{"formula": "C2 Nb1 Si1", "sg": "P6_3mc", "xc": "MACE-MPA-0 (machine-learned potential)", "VRH shear modulus G [GPa]": 49.81, "E_VRH [GPa]": 131.8, "stiffness matrix element C11 [GPa]": 206.3, "stiffness matrix element C12 [GPa]": 85.38, "stiffness matrix element C13 [GPa]": 90.88, "stiffness matrix element C33 [GPa]": 172.6}
{"formula": "Pb6SSe3Te2", "sg": "P3m1", "xc": "DFT-PBEsol", "VRH shear modulus G [GPa]": 28.91, "E_VRH [GPa]": 73.02, "isotropic Poisson ratio (VRH)": 0.263, "v_L (polycrystal) [km s⁻¹]": 3.293, "aggregate shear-wave velocity V_S [km s⁻¹]": 1.868}
{"formula": "Hf2 Nb1 S8 Ti1", "sg": "Cmm2", "xc": "MACE-MPA-0 (machine-learned potential)", "VRH shear modulus G [GPa]": 30.97, "E_VRH [GPa]": 82.70, "isotropic Poisson ratio (VRH)": 0.335, "v_L (polycrystal) [km s⁻¹]": 5.059, "aggregate shear-wave velocity V_S [km s⁻¹]": 2.519, "Θ_D (elastic) [K]": 303.2}
{"formula": "ordered Ge0.5Sn0.5PbC", "sg": "P3m1", "xc": "PET-MAD-S 1.6 (machine-learned potential)", "VRH shear modulus G [GPa]": 14.90, "E_VRH [GPa]": 41.55, "stiffness matrix element C11 [GPa]": 127.0, "stiffness matrix element C12 [GPa]": 48.32, "stiffness matrix element C13 [GPa]": 45.05, "stiffness matrix element C33 [GPa]": 77.44}
{"formula": "ordered MgSn0.5Si0.5N2", "sg": "Aem2", "xc": "MACE-MPA-0 (machine-learned potential)", "VRH shear modulus G [GPa]": 67.69, "E_VRH [GPa]": 173.6, "maximum phonon frequency at Γ (simulation cell) [cm-1]": 823.9, "total-energy difference E − E(ordered I-4) [meV/atom]": 37.60, "isotropic Poisson ratio (VRH)": 0.282, "v_L (polycrystal) [km s⁻¹]": 7.349}
{"formula": "Nb2TiTaO8", "sg": "Pmmm", "xc": "PET-OMat-S (machine-learned potential)", "VRH shear modulus G [GPa]": 103.0, "E_VRH [GPa]": 265.5}
{"formula": "wurtzite MgS", "sg": "P63mc", "xc": "PET-MAD-S 1.6 (machine-learned potential)", "VRH shear modulus G [GPa]": 19.70, "E_VRH [GPa]": 53.06, "stiffness matrix element C11 [GPa]": 87.32, "stiffness matrix element C12 [GPa]": 47.67, "stiffness matrix element C13 [GPa]": 41.29, "stiffness matrix element C33 [GPa]": 85.01}
{"formula": "Mn1 S3 Sn1", "sg": "R3", "xc": "MACE-MPA-0 (machine-learned potential)", "VRH shear modulus G [GPa]": 21.70, "E_VRH [GPa]": 56.31, "stiffness matrix element C11 [GPa]": 99.00, "stiffness matrix element C12 [GPa]": 42.20, "stiffness matrix element C13 [GPa]": 22.74, "stiffness matrix element C33 [GPa]": 61.67}
{"formula": "ordered AgInTe0.5Se1.5", "sg": "Fmm2", "xc": "DFT-r2SCAN", "VRH shear modulus G [GPa]": 13.75, "E_VRH [GPa]": 37.67, "isotropic Poisson ratio (VRH)": 0.370, "v_L (polycrystal) [km s⁻¹]": 3.417, "aggregate shear-wave velocity V_S [km s⁻¹]": 1.551, "Θ_D (elastic) [K]": 168.6}
{"formula": "Al5 C4 Si2 Ta1", "sg": "P-3m1", "xc": "PET-OMat-S (machine-learned potential)", "VRH shear modulus G [GPa]": 54.22, "E_VRH [GPa]": 142.2, "stiffness matrix element C11 [GPa]": 267.9, "stiffness matrix element C12 [GPa]": 82.62, "stiffness matrix element C13 [GPa]": 50.84, "stiffness matrix element C33 [GPa]": 234.7}
{"formula": "Ag4PdNiSn2", "sg": "P-4m2", "xc": "PET-OMat-S (machine-learned potential)", "remark": "doubtful: it relaxed to a cell whose proportions differ from the given one's by over 8%", "VRH shear modulus G [GPa]": 15.83, "E_VRH [GPa]": 44.84, "stiffness matrix element C11 [GPa]": 127.6, "stiffness matrix element C12 [GPa]": 55.66, "stiffness matrix element C13 [GPa]": 87.30, "stiffness matrix element C33 [GPa]": 89.02}
{"formula": "ordered Si0.5Ge0.5", "sg": "Pmm2", "xc": "SevenNet-0 (machine-learned potential)", "VRH shear modulus G [GPa]": 33.02, "E_VRH [GPa]": 85.79}
{"formula": "Cr1 O6 Pb2 Ti1", "sg": "P4/mmm", "xc": "SevenNet-l3i5 (machine-learned potential)", "VRH shear modulus G [GPa]": 67.67, "E_VRH [GPa]": 177.1, "stiffness matrix element C11 [GPa]": 241.6, "stiffness matrix element C12 [GPa]": 129.3, "stiffness matrix element C13 [GPa]": 116.4, "stiffness matrix element C33 [GPa]": 194.9}
{"formula": "P2O3 (phosphorus trioxide)", "sg": "Fd-3m", "xc": "DFT (LDA)", "VRH shear modulus G [GPa]": 8.20, "E_VRH [GPa]": 19.66, "stiffness matrix element C11 [GPa]": 18.68, "stiffness matrix element C12 [GPa]": 6.93, "stiffness matrix element C44 [GPa]": 10.26}
{"formula": "O9 Sr3 Ti2 Zr1", "sg": "Cmmm", "xc": "rigid-ion Morse (force field)", "VRH shear modulus G [GPa]": 96.87, "E_VRH [GPa]": 244.6, "isotropic Poisson ratio (VRH)": 0.262, "v_L (polycrystal) [km s⁻¹]": 7.667, "aggregate shear-wave velocity V_S [km s⁻¹]": 4.352, "Θ_D (elastic) [K]": 615.0}
{"formula": "Ag1 Au4 In1", "sg": "R3", "xc": "PET-OMAD-S (machine-learned potential)", "VRH shear modulus G [GPa]": 22.00, "E_VRH [GPa]": 62.64, "stiffness matrix element C11 [GPa]": 160.0, "stiffness matrix element C12 [GPa]": 132.4, "stiffness matrix element C13 [GPa]": 117.4, "stiffness matrix element C33 [GPa]": 183.0}
{"formula": "C1 Ge7", "sg": "P3m1", "xc": "DFT (LDA)", "VRH shear modulus G [GPa]": 58.21, "E_VRH [GPa]": 142.2, "stiffness matrix element C11 [GPa]": 159.9, "stiffness matrix element C12 [GPa]": 52.00, "stiffness matrix element C13 [GPa]": 33.76, "stiffness matrix element C33 [GPa]": 210.2}
{"formula": "Si2 V1 Zr1", "sg": "Pmc2_1", "xc": "PET-OMAD-S (machine-learned potential)", "VRH shear modulus G [GPa]": 92.45, "E_VRH [GPa]": 230.6}
{"formula": "Au3 Cu5 O4", "sg": "C2", "xc": "SevenNet-l3i5 (machine-learned potential)", "VRH shear modulus G [GPa]": 5.40, "E_VRH [GPa]": 15.88}
{"formula": "C1 Ge1 Si14", "sg": "P-42m", "xc": "PET-OMAD-S (machine-learned potential)", "VRH shear modulus G [GPa]": 55.98, "E_VRH [GPa]": 140.7, "stiffness matrix element C11 [GPa]": 152.2, "stiffness matrix element C12 [GPa]": 70.14, "stiffness matrix element C13 [GPa]": 67.50, "stiffness matrix element C33 [GPa]": 152.3}
{"formula": "In4 Pd1", "sg": "C2/m", "xc": "PET-OMat-S (machine-learned potential)", "VRH shear modulus G [GPa]": 5.24, "E_VRH [GPa]": 14.98, "isotropic Poisson ratio (VRH)": 0.429, "v_L (polycrystal) [km s⁻¹]": 2.333, "aggregate shear-wave velocity V_S [km s⁻¹]": 0.820, "Θ_D (elastic) [K]": 96.06}
{"formula": "FePt5", "sg": "P-3m1", "xc": "EAM (force field)", "VRH shear modulus G [GPa]": 65.50, "E_VRH [GPa]": 181.0, "stiffness matrix element C11 [GPa]": 377.5, "stiffness matrix element C12 [GPa]": 223.8, "stiffness matrix element C13 [GPa]": 196.4, "stiffness matrix element C33 [GPa]": 326.0}
{"formula": "Mo3Ni", "sg": "Pm-3m", "xc": "EAM (force field)", "VRH shear modulus G [GPa]": 29.95, "E_VRH [GPa]": 82.08, "stiffness matrix element C11 [GPa]": 118.6, "stiffness matrix element C12 [GPa]": 99.12, "stiffness matrix element C44 [GPa]": 60.68, "isotropic Poisson ratio (VRH)": 0.370}
{"formula": "N2 Nb1 Zr1", "sg": "P-3m1", "xc": "PET-OMAD-S (machine-learned potential)", "VRH shear modulus G [GPa]": 129.7, "E_VRH [GPa]": 334.8, "maximum phonon frequency at Γ (simulation cell) [cm-1]": 555.3, "total-energy difference E − E(ordered P3m1) [meV/atom]": 1.394, "isotropic Poisson ratio (VRH)": 0.290, "v_L (polycrystal) [km s⁻¹]": 7.444}
{"formula": "Fe1 Ga1", "sg": "Pm-3m", "xc": "MACE-MPA-0 (machine-learned potential)", "VRH shear modulus G [GPa]": 30.24, "E_VRH [GPa]": 83.29, "stiffness matrix element C11 [GPa]": 115.7, "stiffness matrix element C12 [GPa]": 111.7, "stiffness matrix element C44 [GPa]": 91.32, "isotropic Poisson ratio (VRH)": 0.377}
{"formula": "InGaS2", "sg": "R3m", "xc": "MACE-MPA-0+D3(BJ) (machine-learned potential)", "VRH shear modulus G [GPa]": 23.20, "E_VRH [GPa]": 57.25, "stiffness matrix element C11 [GPa]": 82.83, "stiffness matrix element C12 [GPa]": 28.06, "stiffness matrix element C13 [GPa]": 7.89, "stiffness matrix element C33 [GPa]": 73.20}
{"formula": "N1 Nb1 Ta1", "sg": "P4/nmm", "xc": "PET-MAD-S 1.6 (machine-learned potential)", "VRH shear modulus G [GPa]": 117.7, "E_VRH [GPa]": 304.3, "stiffness matrix element C11 [GPa]": 413.3, "stiffness matrix element C12 [GPa]": 212.3, "stiffness matrix element C13 [GPa]": 152.0, "stiffness matrix element C33 [GPa]": 356.2}
{"formula": "Ag1 Li1 S1", "sg": "F-43m", "xc": "MS2", "VRH shear modulus G [GPa]": 17.31, "E_VRH [GPa]": 47.22, "stiffness matrix element C11 [GPa]": 82.91, "stiffness matrix element C12 [GPa]": 45.44, "stiffness matrix element C44 [GPa]": 16.42}
{"formula": "Cu1 In1 Sn1", "sg": "I4/mmm", "xc": "PET-MAD-S 1.6 (machine-learned potential)", "VRH shear modulus G [GPa]": 18.71, "E_VRH [GPa]": 50.96, "stiffness matrix element C11 [GPa]": 88.30, "stiffness matrix element C12 [GPa]": 47.52, "stiffness matrix element C13 [GPa]": 42.59, "stiffness matrix element C33 [GPa]": 113.9}
{"formula": "Al3 O8 Sc1 Zn2", "sg": "Cm", "xc": "MACE-MPA-0+D3(BJ) (machine-learned potential)", "VRH shear modulus G [GPa]": 73.57, "E_VRH [GPa]": 195.5}
{"formula": "ordered FeCo2In0.5Al0.5", "sg": "R-3m", "xc": "MACE-MPA-0 (machine-learned potential)", "VRH shear modulus G [GPa]": 81.44, "E_VRH [GPa]": 213.8, "stiffness matrix element C11 [GPa]": 337.2, "stiffness matrix element C12 [GPa]": 133.8, "stiffness matrix element C13 [GPa]": 111.2, "stiffness matrix element C33 [GPa]": 325.6}
{"formula": "Ga3AsSb2", "sg": "I-4m2", "xc": "DFT-PBEsol", "VRH shear modulus G [GPa]": 33.77, "E_VRH [GPa]": 84.43, "stiffness matrix element C11 [GPa]": 106.8, "stiffness matrix element C12 [GPa]": 21.72, "stiffness matrix element C13 [GPa]": 40.32, "stiffness matrix element C33 [GPa]": 88.06}